MgHfO3 (R32, rhombohedral) by PBE → electron effective mass 0.65 m0
karrooite (MgTi2O5) (Cmcm, orthorhombic), at 5 GPa by BLYP (remark: doubtful) → electron effective mass 1.75 m0
Au3AsS3 (R3c, rhombohedral) by PBEsol → electron effective mass 0.30 m0
ordered Ga0.5Al0.5P0.25As0.75 (Cm, monoclinic), -2% strain applied along the [100] axis by r2SCAN → electron effective mass 0.12 m0
ordered Sc0.25Ga0.25Al0.5N (Pm, monoclinic) by PW91 → electron effective mass 0.31 m0
ordered Sc0.6In0.2Al0.2N (R3m, rhombohedral) by LDA → electron effective mass 0.46 m0
ordered GaTe0.25Se0.25S0.5, two-dimensional (2D) nanosheet by r²SCAN+D3(BJ) (remark: doubtful) → electron effective mass 0.21 m0
K3Sb2Cl9 (P321), +1.5% biaxial strain in the (0001) plane by optB88-vdW → electron effective mass 0.96 m0